Computed values

## P-6m2 TaN(10-10) on I-42d ZnGeAs2(100)
r2SCAN+rVV10 with HSE06 band edges results
remark: this method failed a lab check: a barrier's change between two metals on one substrate
ΦBn: 1.11 eV
ΦBp: -0.09 eV

## Ti5Si3 contact on InGaP2(001)
r2SCAN with HSE06 band edges results
remark: this method failed a lab check: a barrier's change between two contacts on one III–V crystal; this method failed a lab check: a barrier's change between two nitrides or other such compounds on Si or Ge
ΦBn: 0.84 eV
ΦBp: 0.89 eV

## MnPt(101)/rhombohedral MoS2(0001) Schottky contact
r2SCAN+rVV10 with HSE06 band edges results
remark: this method failed a lab check: a barrier's change between two metals on one substrate
ΦBn: 0.60 eV
ΦBp: 0.81 eV

## HfSiS/single-layer PtTe2
r2SCAN+rVV10 with HSE06 band edges results
remark: this method failed a lab check: a barrier's change between two contacts, against spectra
ΦBn: 0.82 eV
ΦBp: -0.169 eV

## Mo(110) on CaWO4(112) (scheelite structure)
r2SCAN+rVV10 with HSE06 band edges results
ΦBn: 1.29 eV

## YB2(10-10)/InGaO3(0001) Schottky contact
r2SCAN+rVV10 with HSE06 band edges results
remark: this method failed a lab check: a barrier's change between two metals on one substrate
ΦBn: -0.43 eV
ΦBp: 3.73 eV

## Zr5Si3 contact on 3C-SiC(110)
r2SCAN with HSE06 band edges results
remark: this method failed its lab check
ΦBn: 0.84 eV
ΦBp: 1.39 eV

## Cr(110)/ZrCoBi(110) Schottky contact
r2SCAN+rVV10 with HSE06 band edges results
remark: this method failed a lab check: a barrier's change between two metals on one substrate
ΦBn: 0.41 eV
ΦBp: 0.89 eV

## Mo2N contact on InAlAs2(001)
r2SCAN with HSE06 band edges results
remark: this method failed its lab check
ΦBn: 0.25 eV
ΦBp: 1.11 eV

## Fd-3m LaRu2(100) on Fm-3m BaTe(100)
r2SCAN+rVV10 with HSE06 band edges results
remark: this method failed a lab check: a barrier's change between two metals on one substrate
ΦBn: 0.32 eV
ΦBp: 1.72 eV

## Fd-3m PrMg2(100) on Imma Zn2SnO4(001) [spinel (100)]
r2SCAN+rVV10 with HSE06 band edges results
remark: this method failed a lab check: a barrier's change between two metals on one substrate; 4f levels left out
ΦBn: -0.70 eV
ΦBp: 3.51 eV

## LaPd5 contact on InP(001)
r2SCAN with HSE06 band edges results
remark: this method failed its lab check
ΦBn: 0.26 eV
ΦBp: 1.08 eV

## V5Si3 contact on Si(110), with F segregated at the interface
r2SCAN with HSE06 band edges results
remark: this method failed its lab check
ΦBn: 0.47 eV
ΦBp: 0.65 eV

## baddeleyite-structured HfO2(001) covered by Mo(110)
r2SCAN+rVV10 with HSE06 band edges results
ΦBn: 1.54 eV

## Al2SiO5(001) covered by Cu(111)
r2SCAN+rVV10 with HSE06 band edges results
ΦBn: 3.68 eV

## Bi(0001)/In6WO12(0001) Schottky contact
r2SCAN+rVV10 with HSE06 band edges results
remark: this method failed a lab check: a barrier's change between two metals on one substrate
ΦBn: 0.41 eV
ΦBp: 3.31 eV